DFT results

Crystal & Case & Method & Remark & Result \\
\hline
reaction Ru(C6H6)(tmm)* → Ru(CH2C(CH)CH2)(C6H6)* + H* on Ru(0001) precovered with 3.1 tmm per nm² & 1.59 nm² cell, tmm: trimethylenemethane & harmonic transition-state theory on optB88-vdW//rev-vdW-DF2 & the same calculation in rev-vdW-DF2 missed its lab check on clean surfaces' barriers; may be too fast, as any rise to the separated fragments isn't counted & log₁₀ of the forward rate constant k$_f$ (s⁻¹) at 200 °C -10.1; log₁₀ of the forward rate constant k$_f$ (s⁻¹) at 300 °C -6.2; log₁₀ of the forward rate constant k$_f$ (s⁻¹) at 400 °C -3.4; log10 of the reactive sticking coefficient at 300 °C, neglecting site blocking by the layer -17.2 \\
the reaction CH3CH2OH* → CH3CH2O* + H* on Rh(111) precovered with 1.9 acac per nm² & 1.57 nm² cell, acac: acetylacetonate & harmonic transition-state theory on r²SCAN+rVV10//rev-vdW-DF2 & the same calculation in rev-vdW-DF2 missed its lab check on clean surfaces' barriers; the barrier may be too high, as the path starts above the reactants' lowest state; the slab's lower magnetic state isn't used & log₁₀ of the forward rate constant k$_f$ (s⁻¹) at 200 °C 4.2; log₁₀ of the forward rate constant k$_f$ (s⁻¹) at 300 °C 5.7; log₁₀ of the forward rate constant k$_f$ (s⁻¹) at 400 °C 6.8; common logarithm of the rate constant of the back reaction in s⁻¹ per site, at 300 °C and unit coverages 5.1 \\